CuZnMnGaO4 (I-4), start: HSE06 / G₀W₀@HSE06 / G0W0 quasiparticle band gap with an HSE06 starting point: 1.06 eV / G0W0/HSE06 lowest spin-allowed direct bandgap: 1.09 eV / energy separation between spin-up and spin-down conduction band minima from one-shot GW on HSE06: 0.34 eV / VBM spin splitting (G0W0, HSE06 starting point): 0.00 eV
Cr2Mn2Ir3Pt (Pmm2) / r2SCAN / ρ_calc: 14.74 g/cc / formation energy ΔEcp relative to the most competing phases: 49 meV per atom / crystal binding energy relative to isolated atoms: 5.44 eV/atom / DOS(EF): 0.62 per eV per atom
FeHfNS2 (P-3m1) / r²SCAN+rVV10 / theoretical energy gap: 0.00 eV
Hg4SiO4 (C2/m) / r²SCAN+rVV10 / average volume per atom: 16.9 Å³ per atom
Fe3Co5 (P4/mmm) / r2SCAN / average volume per atom: 11.3 Å³ per atom
Ba2Sb2Te3(01-15) surface (R-3m) / r²SCAN+rVV10 / specific surface energy: 0.33 J/m2
K3SmSb2 (Ibam) / HSE06 (remark: 4f levels left out) / theoretical smallest direct band-gap energy Eg,dir: 1.81 eV / theoretical energy gap including spin-orbit interaction: 1.71 eV
Fe4Ir (I4/m) / r2SCAN / largest site-resolved magnetic moment: 2.94 μB / μ0M: 2.25 T / abs((N_↑ − N_↓)/(N_↑ + N_↓)) at EF: 18 % / energy by which FM order is favored over the best competing order: 115 meV per magnetic atom
Zr2WRe3 (P63/mmc) / PBEsol / magnetic moment: 0.00 μB/atom
MgGa2GeO6 (R3) / r2SCAN / magnetic moment: 0.00 μB/atom
Ni2O3 (R-3) / r²SCAN+U / largest site-resolved magnetic moment: 1.55 μB / μ0M: 0.51 T / energy by which FM order is favored over the best competing order: 4 meV per magnetic atom
AgNiPS4 (Pna21) / r²SCAN+rVV10 / enthalpy of formation: -0.27 eV/atom
AlSi6 (R-3m) / r2SCAN / enthalpy of formation: 0.13 eV/atom
tetragonal sodium tetrathioantimonate / HSE06 / span of the voltage stability range referenced to Na: 0.20 V
HfMo2O6 (P2_1/c) / r²SCAN+rVV10 / ρ_calc: 7.61 g/cc / formation energy ΔEcp relative to the most competing phases: 20 meV per atom / crystal binding energy relative to isolated atoms: 6.68 eV/atom / DOS(EF): 0.10 per eV per atom
TiSnWO7 (R-3m) / r²SCAN+rVV10 / magnetic moment: 0.00 μB/atom